DFT results

Q: What does harmonic transition-state theory on r²SCAN+rVV10//rev-vdW-DF2 give for the surface reaction CHCHCHCCCHO_ads → CHCHCHCCCO_ads + H_ads on single-crystal Ru(101̄1) (remark: the same calculation in rev-vdW-DF2 missed its lab check on barriers)?
A: The log10(k1/s⁻¹), forward step, T = 200 °C is 3.6, the log10(k1/s⁻¹), forward step, T = 300 °C is 5.4, the log10(k1/s⁻¹), forward step, T = 400 °C is 6.7 and the log10 of the site-normalized backward rate constant in s⁻¹ at unit coverages, 300 °C is 3.6.

Q: What does harmonic transition-state theory on r²SCAN+rVV10//rev-vdW-DF2 give for the dissociation of Mo(CO)₆* into Mo(CO)₅* and CO* on the Mo(110) surface precovered with CO at 9.1 nm⁻² (surface cell area 1.75 nm²) (remark: the same calculation in rev-vdW-DF2 missed its lab check on clean surfaces' barriers; may be too fast, as any rise to the separated fragments isn't counted)?
A: The log10(k1/s⁻¹), forward step, T = 200 °C is 5.6, the log10(k1/s⁻¹), forward step, T = 300 °C is 6.9, the log10(k1/s⁻¹), forward step, T = 400 °C is 7.9 and the log10(reaction probability per collision from the gas) at 300 °C, site blocking by the layer ignored is 0.0.

Q: What does harmonic transition-state theory on optB88-vdW//rev-vdW-DF2 give for the reaction Rh(acac)* → Rh(CH3C(O)CHC(CH2)O)* + H* on Rh(111) (acac: acetylacetonate) (remark: the same calculation in rev-vdW-DF2 missed its lab check on barriers)?
A: The log10(k1/s⁻¹), forward step, T = 200 °C is 8.8, the log10(k1/s⁻¹), forward step, T = 300 °C is 9.4, the log10(k1/s⁻¹), forward step, T = 400 °C is 9.8 and the log10 of the site-normalized backward rate constant in s⁻¹ at unit coverages, 300 °C is 5.5.

Task: estimate the harmonic transition-state theory on r²SCAN+rVV10//rev-vdW-DF2 result for the reaction CH3C(O)CH2O* + O* → CH2C(O)CH2O* + OH* on Cu(111) (remark: the same calculation in rev-vdW-DF2 missed its lab check on barriers).
Answer: log10 of the forward rate coefficient in s⁻¹ per surface site at 200 °C, for unit coverages of the reactants 9.0, log10 of the forward rate coefficient in s⁻¹ per surface site at 300 °C, for unit coverages of the reactants 9.5, log10 of the forward rate coefficient in s⁻¹ per surface site at 400 °C, for unit coverages of the reactants 9.8 and log10 of the site-normalized backward rate constant in s⁻¹ at unit coverages, 300 °C 7.8

Task: estimate the harmonic transition-state theory on rev-vdW-DF2 result for the dissociation step *CF₃C(O)₂CHC(CF₃)O → *CHC(CF₃)O + *CF₃C(O)O on the (111) facet of Ir (remark: this method missed its lab check on barriers).
Answer: log10(k1/s⁻¹), forward step, T = 200 °C 11.5, log10(k1/s⁻¹), forward step, T = 300 °C 11.8, log10(k1/s⁻¹), forward step, T = 400 °C 12.0 and log10 of the site-normalized backward rate constant in s⁻¹ at unit coverages, 300 °C 2.7

Q: What does harmonic transition-state theory on optB88-vdW//rev-vdW-DF2 give for MoO(NH)(OH)Cl₂* → Mo(NH)(OH)Cl₂* + O* on the Mo/N-terminated β-Mo₂N(001) surface (remark: the same calculation in rev-vdW-DF2 missed its lab check on barriers)?
A: The log10(k1/s⁻¹), forward step, T = 200 °C is -0.9, the log10(k1/s⁻¹), forward step, T = 300 °C is 1.5 and the log10(k1/s⁻¹), forward step, T = 400 °C is 3.3.

Task: estimate the harmonic transition-state theory on RPBE//rev-vdW-DF2 result for the reaction between adsorbed NH₃ and adsorbed Br giving adsorbed NH₂ and adsorbed HBr on Si-terminated C49-TiSi₂(021) (indexed with a < c < b).
Answer: log10 of the forward rate coefficient in s⁻¹ per surface site at 200 °C, for unit coverages of the reactants 4.5, log10 of the forward rate coefficient in s⁻¹ per surface site at 300 °C, for unit coverages of the reactants 6.0, log10 of the forward rate coefficient in s⁻¹ per surface site at 400 °C, for unit coverages of the reactants 7.1 and log10 of the site-normalized backward rate constant in s⁻¹ at unit coverages, 300 °C 8.9

Q: What does harmonic transition-state theory on rev-vdW-DF2 give for loss of one Br atom from adsorbed MoOBr₂ to the surface, forming MoOBr* and Br*, on Si-terminated MoSi₂(112) in the tetragonal phase (remark: this method missed its lab check on barriers; no saddle, as the path falls straight to the products)?
A: The log10(k1/s⁻¹), forward step, T = 200 °C is 13.0, the log10(k1/s⁻¹), forward step, T = 300 °C is 12.9, the log10(k1/s⁻¹), forward step, T = 400 °C is 12.9 and the log10 of the site-normalized backward rate constant in s⁻¹ at unit coverages, 300 °C is 7.3.

Q: What does harmonic transition-state theory on optB88-vdW//rev-vdW-DF2 give for splitting of chemisorbed MoOBr₂ into adsorbed MoOBr and a bromine adatom on Si-terminated Mo₃Si(110) (remark: the same calculation in rev-vdW-DF2 missed its lab check on barriers)?
A: The log10(k1/s⁻¹), forward step, T = 200 °C is 10.9, the log10(k1/s⁻¹), forward step, T = 300 °C is 11.2, the log10(k1/s⁻¹), forward step, T = 400 °C is 11.4 and the log10 of the site-normalized backward rate constant in s⁻¹ at unit coverages, 300 °C is 11.8.

Task: estimate the harmonic transition-state theory on rev-vdW-DF2 result for CH₃CH₂CH₂CH(ads) → CH₃CH₂CH₂C(ads) + H(ads) on Al₃Sc(111) with mixed Al/Sc termination (remark: this method missed its lab check on barriers).
Answer: log10(k1/s⁻¹), forward step, T = 200 °C 1.6, log10(k1/s⁻¹), forward step, T = 300 °C 3.7, log10(k1/s⁻¹), forward step, T = 400 °C 5.1 and log10 of the site-normalized backward rate constant in s⁻¹ at unit coverages, 300 °C 7.1

Q: What does harmonic transition-state theory on rev-vdW-DF2 give for the decomposition of surface-bound CH₂NH₂ to surface-bound CH₂ and NH₂ on aluminum-terminated RuAl(100) (remark: this method missed its lab check on barriers; a stray imaginary mode, so a lower structure may lie near)?
A: The log10(k1/s⁻¹), forward step, T = 200 °C is 1.7, the log10(k1/s⁻¹), forward step, T = 300 °C is 4.2, the log10(k1/s⁻¹), forward step, T = 400 °C is 5.9 and the log10 of the site-normalized backward rate constant in s⁻¹ at unit coverages, 300 °C is 1.7.

Q: What does harmonic transition-state theory on RPBE//rev-vdW-DF2 give for Ta(NH₃)Cl₃* → Ta(HCl)(NH₂)Cl₂* on the N-terminated ε-TaN(101̄1) surface?
A: The log10(k1/s⁻¹), forward step, T = 200 °C is -9.5, the log10(k1/s⁻¹), forward step, T = 300 °C is -5.8, the log10(k1/s⁻¹), forward step, T = 400 °C is -3.1 and the log10(k_−1/s⁻¹), reverse step, T = 300 °C is 4.9.

Q: What does harmonic transition-state theory on r²SCAN+rVV10//rev-vdW-DF2 give for PtF₆* + SiI₃* → PtF₅* + SiFI₃* on the Si-terminated PtSi(011) surface (b < a < c) (remark: the same calculation in rev-vdW-DF2 missed its lab check on barriers; a pose with a barely broken bond is lower; no saddle, as the path falls straight to the products; further bonds break past the saddle)?
A: The log10 of the forward rate coefficient in s⁻¹ per surface site at 200 °C, for unit coverages of the reactants is 13.0, the log10 of the forward rate coefficient in s⁻¹ per surface site at 300 °C, for unit coverages of the reactants is 13.1, the log10 of the forward rate coefficient in s⁻¹ per surface site at 400 °C, for unit coverages of the reactants is 13.1 and the log10 of the site-normalized backward rate constant in s⁻¹ at unit coverages, 300 °C is 4.6.

Q: What does harmonic transition-state theory on RPBE//rev-vdW-DF2 give for Al(CH₂CHCH₂)I(ads) → Al(CH₂CHCH₂)(ads) + I(ads) on NiAl(110) with mixed Al/Ni termination (remark: only an estimate, as no saddle converged)?
A: The log10(k1/s⁻¹), forward step, T = 200 °C is 12.2, the log10(k1/s⁻¹), forward step, T = 300 °C is 12.3, the log10(k1/s⁻¹), forward step, T = 400 °C is 12.4 and the log10 of the site-normalized backward rate constant in s⁻¹ at unit coverages, 300 °C is 11.4.

Q: What does harmonic transition-state theory on r²SCAN+rVV10//rev-vdW-DF2 give for the reaction Al(iPr-amd)I* → AlI* + iPr-amd* on Al-terminated θ-CuAl2(001) (iPr-amd: N,N'-diisopropylacetamidinate) (remark: the same calculation in rev-vdW-DF2 missed its lab check on barriers)?
A: The log10(k1/s⁻¹), forward step, T = 200 °C is 7.8, the log10(k1/s⁻¹), forward step, T = 300 °C is 8.8, the log10(k1/s⁻¹), forward step, T = 400 °C is 9.6 and the log10 of the site-normalized backward rate constant in s⁻¹ at unit coverages, 300 °C is 8.3.